DFT results

compound & symmetry & case & functional & remark & result \\
\hline
Cr5Mo4 & I4/mmm, #139 & - & r2SCAN + spin-orbit coupling & - & orbital moments (spins along c, Mo) -0.007 μB; orbital moments (spins along a, Mo) -0.006 μB \\
Be2Na4K2O5 & P42/mnm, #136 & Gd_{Na} center, Wyck. 4e, frac. coords 0 0 0.23, defect's lowest-energy growth limit & r2SCAN with HSE06 band edges & further charges may be stable & formation energy with Fermi level at valence band top (charge +2) -3.82 eV \\
Al2ZnIrBa & P4/mmm, #123 & - & DFT-r2SCAN & - & quadrupole coupling size (Ir) 52.3 MHz; highest NQR line (Ir) 26.1 MHz \\
InP0.6875As0.3125/Al0.4375In0.5625P heterostructure grown on InP(001) & - & - & HSE06 + spin-orbit coupling & - & electron barrier from the first layer into the second 0.621 eV \\
AuRh2Mg6 & P-3m1, #164 & recoil-free γ-ray resonance absorption by gold-197 & DFT-r2SCAN & - & quadrupole splitting (Au) 0.23 mm/s; field gradient Vzz (Au) 2.18 ×10²¹ V/m²; field gradient's asymmetry (Au) 0.00 \\
AgLaBaSeS2 & Cmcm, #63 & - & r2SCAN + spin-orbit coupling & - & undoped carriers of each sign (900 K) 3.6e+14 per cm³ \\
Ir3Ge7-type trimolybdenum heptaantimonide & - & - & AM05 & - & formation energy -0.06 eV per atom \\
CuCoYLa & Amm2, #38 & - & r2SCAN + spin-orbit coupling & - & orbital moments (spins along c, La) -0.020 μB; orbital moments (spins along c, Y) 0.003 μB; orbital moments (spins along b, Y) -0.006 μB \\
cesium hexachloroosmate(IV) (Cs2OsCl6) & I4/mmm, #139 & recoil-free γ-ray resonance absorption by osmium-189 & r2SCAN+rVV10 & - & quadrupole coupling (Os) 27.48 mm/s; field gradient Vzz (Os) 38.6 ×10²¹ V/m²; field gradient's asymmetry (Os) 0.09 \\
La5Ni & Cmcm & - & DFT-r2SCAN & - & mean Bader charge (La) 0.31 e; mean Bader charge (Ni) -1.55 e \\
NiAs-type SnPt & P63/mmc, #194 & - & DFT-r2SCAN & - & daylight through a 10 nm film 29 % \\
FeCd2GeO4 & P1, #1 & - & r2SCAN+U & - & rms displacement at 298 K (Cd, a) 0.109 Å; rms displacement at 298 K (Cd, b) 0.098 Å; rms displacement at 298 K (Cd, c) 0.114 Å; rms displacement at 298 K (Fe, a) 0.096 Å; rms displacement at 298 K (Fe, b) 0.091 Å; rms displacement at 298 K (Fe, c) 0.099 Å \\
Ca4Si2O7F2 & P21/c & O on F's site, site 4e at 0.43 0.51 0.6 & r2SCAN with HSE06 band edges & - & transition level above valence band (+1/0) 1.02 eV; transition level below conduction band (+1/0) 5.44 eV; transition level above valence band (0/-1) 1.71 eV; transition level below conduction band (0/-1) 4.74 eV \\
potassium chlorostannate (K2SnCl6) & P21/c, #14 & p-type transport & r2SCAN + spin-orbit coupling & - & highest power factor over relaxation time (600 K) 21 ×10¹⁰ W/(m K² s); highest power factor over relaxation time (900 K) 22 ×10¹⁰ W/(m K² s) \\
GaPt3Ni & Cmcm, #63 & - & r2SCAN + spin-orbit coupling & - & orbital moments (spins along b, Ni) 0.016 μB; orbital moments (spins along c, Ni) 0.012 μB \\
W2Fe3Pt4 & C2/m & - & DFT-r2SCAN & - & field gradient's asymmetry (W) 0.03 \\
FrAuSe2 & P4/mbm & - & r2SCAN+rVV10 & - & field gradient Vzz (Au) 19.7 ×10²¹ V/m²; field gradient's asymmetry (Au) 0.53; quadrupole coupling size (Au) 261 MHz; highest NQR line (Au) 136 MHz \\
Sn2CaRb2S4 & C2/m, #12 & - & r2SCAN+rVV10 shifted to the HSE06 gap & - & onset of direct absorption at 10 per μm 2.31 eV \\
Ag2CuMnCl6 & R3 & - & DFT-HSE06 & - & theoretical band gap 0.32 eV \\
Al7Au3Tm & R-3c, #167 & recoil-free γ-ray resonance absorption by gold-197 & DFT-r2SCAN & - & quadrupole splitting (Au) -0.70 mm/s; field gradient Vzz (Au) -5.97 ×10²¹ V/m²; field gradient's asymmetry (Au) 0.83 \\
RhSc6As2 & P-62m, #189 & - & DFT-r2SCAN & - & spin wave stiffness 624 meV Å²; exchange stiffness 5.2 pJ/m \\
TeSe3O & P1, #1 & F_{O} center, Wyckoff site 1a, (x, y, z) = (0.77, 0.61, 0.89), atomic chemical potentials minimizing the defect formation energy & r2SCAN+rVV10 with HSE06 band edges & further charges may be stable & formation energy with Fermi level at valence band top (charge +1) -0.64 eV \\
ZnMnZr2 & P4/mmm, #123 & - & r2SCAN + spin-orbit coupling & - & orbital moments (spins along c, Zr) -0.019 μB; orbital moments (spins along c, Mn) -0.004 μB; orbital moments (spins along a, Zr) -0.014 μB; orbital moments (spins along a, Mn) 0.002 μB \\
CeFeRhSi2 & I-4m2 & 57Fe Mössbauer spectrum & DFT-r2SCAN & - & quadrupole splitting (Fe) 0.12 mm/s; field gradient Vzz (Fe) 0.69 ×10²¹ V/m²; field gradient's asymmetry (Fe) 0.38; spin moment in atomic sphere (Fe) 1.48 μB \\
Tl2CrCl3F & Cmmm & - & DFT-HSE06 & - & theoretical band gap 2.24 eV \\
AuRbBr2Cl & I4/mmm, #139 & - & r2SCAN+rVV10 shifted to the HSE06 gap & - & refractive index at 589 nm 1.40 \\
GaRhRuTi & F-43m, #216 & - & HSE06 + spin-orbit coupling & - & undoped Seebeck coefficient with scattering by density of states (300 K) 188 μV/K; undoped Seebeck coefficient with scattering by density of states (600 K) 132 μV/K; undoped Seebeck coefficient with scattering by density of states (900 K) 112 μV/K \\
NiDy2BaO5 & Immm, #71 & - & DFT-r2SCAN & - & magnon bandwidth 74 meV; fastest magnon speed 42 km/s \\
Pd2Ba2SbAs & P-6m2, #187 & - & r2SCAN+rVV10 & - & daylight through a 10 nm film 45 % \\
Sr5Ge2P & I4/mcm & - & DFT-r2SCAN & - & electrons per atom (filled shells, Ge 4s) 1.6; band centre from the valence band top (filled shells, Ge 4s) -7.69 eV; electrons per atom (filled shells, Ge 4p) 4.0; band centre from the valence band top (filled shells, Ge 4p) -1.41 eV; electrons per atom (filled shells, P 3p) 4.9; band centre from the valence band top (filled shells, P 3p) -2.07 eV \\
Ca3N2 & Ia-3 & at 300 K & DFT-r2SCAN & - & frequency below which heat is carried (50%) 56 cm-1; frequency below which heat is carried (90%) 138 cm-1 \\
IrURbO6 & Imma, #74 & - & DFT-r2SCAN & - & sizes of spin moments (with spin-orbit coupling, Ir) 0.30 μB; net spin moment (with spin-orbit coupling) 0.16 μB per formula unit \\